Simulation summary

Crystal	Case	Method	Remark	Result
amorphous InGaZnO4 (cooled at 3 K/ps)	Ga atom (neighbours O at 1.85, 1.92 and 1.94 Å; nearest metal Ga at 2.99 Å; 3.69 Å from the defect) with the most spin in its sphere at an O vacancy holding one H (charge 0; as H on metal; the missing O was bonded to 1 In and 2 Ga; nearest metals Ga at 1.8 Å, Ga at 2.2 Å, In at 2.4 Å, In at 3.2 Å and In at 3.7 Å)	r2SCAN	a learned potential made the glass; it may ionize in a larger cell; this form is never the stable one in HSE06	net s spin on the atom (in its PAW sphere) 0.191 electrons; net p spin on the atom (in its PAW sphere) 0.103 electrons; net d spin on the atom (in its PAW sphere) 0.000 electrons
amorphous In-Ga mixed oxide with a molar In-to-Ga ratio of 1:2	In atom (neighbours O at 2.11, 2.13, 2.25, 2.26, 2.27 and 2.50 Å; nearest metal Ga at 3.10 Å; 4.33 Å from the defect) at an O vacancy holding one H (charge 0; as H on metal; the missing O was bonded to 4 Ga; nearest metals Ga at 1.7 Å, Ga at 2.0 Å, Ga at 2.1 Å, Ga at 2.1 Å and Ga at 3.3 Å)	HSE06 on r2SCAN geometries	a learned potential made the glass; this form is never the stable one in HSE06	net s spin on the atom (in its PAW sphere) 0.006 electrons; net p spin on the atom (in its PAW sphere) 0.003 electrons; net d spin on the atom (in its PAW sphere) 0.001 electrons
amorphous In-Ga-Zn-O (In:Ga:Zn = 1:1:2)	H atom (neighbours Ga at 1.79 Å (which has 3 O), In at 1.92 Å (4 O); nearest O at 2.75 and 2.82 Å) at an O vacancy holding one H (charge 0; as H on metal; the missing O was bonded to 1 In, 1 Ga and 1 Zn; nearest metals In at 2.0 Å, Zn at 2.2 Å, Ga at 2.4 Å, Zn at 3.1 Å and Zn at 3.2 Å)	HSE06 on r2SCAN geometries	a learned potential made the glass; it may ionize in a larger cell; this form is never the stable one in HSE06	net s spin on the atom (in its PAW sphere) 0.002 electrons
amorphous Ga-Zn mixed oxide with a molar Ga-to-Zn ratio of 2:1	Ga atom (neighbours O at 1.81, 1.87 and 1.91 Å; nearest metal Zn at 3.00 Å; 1.74 Å from the defect) with the most spin in its sphere at an O vacancy (charge +1; the missing O was bonded to 2 Ga and 1 Zn; nearest metals Ga at 1.7 Å, Ga at 1.8 Å, Zn at 2.1 Å, Zn at 3.1 Å and Ga at 3.3 Å)	LAK on r2SCAN geometries	a learned potential made the glass; this form is never the stable one in HSE06	net s spin on the atom (in its PAW sphere) 0.086 electrons; net p spin on the atom (in its PAW sphere) 0.085 electrons; net d spin on the atom (in its PAW sphere) 0.009 electrons
amorphous form of Ga₂O₃	O atom (neighbours Ga at 1.79 Å (which has 4 O), Ga at 1.87 Å (5 O), Ga at 2.02 Å (4 O); 2.72 Å from the defect) at an O vacancy holding one H (charge 0; as H on metal; the missing O was bonded to 3 Ga; nearest metals Ga at 1.5 Å, Ga at 1.7 Å, Ga at 2.7 Å, Ga at 2.8 Å and Ga at 3.4 Å)	LAK on r2SCAN geometries	a learned potential made the glass; this form is never the stable one in HSE06	net s spin on the atom (in its PAW sphere) 0.006 electrons; net p spin on the atom (in its PAW sphere) 0.046 electrons
amorphous Ga-Zn oxide (Ga:Zn = 1:2)	Ga atom (neighbours O at 1.87, 1.89 and 1.90 Å; nearest metal Zn at 2.77 Å; 1.71 Å from the defect) with the most spin in its sphere at an O vacancy holding one H (charge 0; as H on metal; the missing O was bonded to 2 Ga and 1 Zn; nearest metals Ga at 1.7 Å, Ga at 2.0 Å, Zn at 2.1 Å, Zn at 2.5 Å and Zn at 3.4 Å)	LAK on r2SCAN geometries	a learned potential made the glass; this form is never the stable one in HSE06	net s spin on the atom (in its PAW sphere) 0.113 electrons; net p spin on the atom (in its PAW sphere) 0.102 electrons; net d spin on the atom (in its PAW sphere) 0.005 electrons
amorphous In-Ga-Zn oxide (In:Ga:Zn = 1:1:4)	In atom (neighbours O at 2.08, 2.13 and 2.14 Å; nearest metal Zn at 2.78 Å; 2.48 Å from the defect) with the most spin in its sphere at an O vacancy holding one H (charge 0; as H on metal; the missing O was bonded to 1 In and 2 Zn; nearest metals Zn at 1.6 Å, In at 2.1 Å, In at 2.5 Å, Ga at 3.0 Å and Zn at 3.0 Å)	HSE06 on r2SCAN geometries	a learned potential made the glass; this form is never the stable one in HSE06	net s spin on the atom (in its PAW sphere) 0.253 electrons; net p spin on the atom (in its PAW sphere) 0.106 electrons; net d spin on the atom (in its PAW sphere) -0.003 electrons
amorphous Ga-Zn oxide (Ga:Zn = 1:1)	O atom (neighbours Ga at 1.87 Å (which has 3 O), Ga at 1.88 Å (4 O), Zn at 1.90 Å (3 O); 2.89 Å from the defect) at an O vacancy holding one H (charge 0; as H on metal; the missing O was bonded to 2 Ga and 2 Zn; nearest metals Zn at 1.8 Å, Ga at 2.1 Å, Zn at 2.6 Å, Ga at 2.8 Å and Zn at 3.1 Å)	LAK on r2SCAN geometries	a learned potential made the glass; it may ionize in a larger cell; this form is never the stable one in HSE06	net s spin on the atom (in its PAW sphere) 0.015 electrons; net p spin on the atom (in its PAW sphere) 0.031 electrons